Calculated properties

When the reaction TaCp2* → Ta(Cp)* + (Cp)* on Si-terminated TaSi2(10-12) is calculated with r²SCAN+rVV10//rev-vdW-DF2 (remark: this method puts whole depositions too far uphill), the reaction energy (each species adsorbed separately) is -1.27 eV.
When SiBr$_{2}$I$_{2}$(ads) → SiBr$_{2}$I(ads) + I(ads) on Si-terminated NbSi$_{2}$(10$\bar{1}$2) is calculated with optB88-vdW//rev-vdW-DF2 (remark: not checked against measurements), the reaction energy (each species adsorbed separately) is -1.58 eV.
We ran RPBE//rev-vdW-DF2 on the reaction CHNH2* → CNH2* + H* on Si-terminated C49-TiSi2(021) (axes a < c < b) (remark: not checked against measurements) and found that its reaction energy (each species adsorbed separately) is 0.16 eV.
When the reaction SiIN(C(CH3)(NCH3))(CH3)* → SiN(C(CH3)(NCH3))(CH3)* + I* on Sc/Si-terminated ScSi(010) (axes c < a < b) is calculated with optB88-vdW//rev-vdW-DF2 (remark: not checked against measurements; the program warned about an electronic state), the reaction energy (each species adsorbed separately) is -1.27 eV.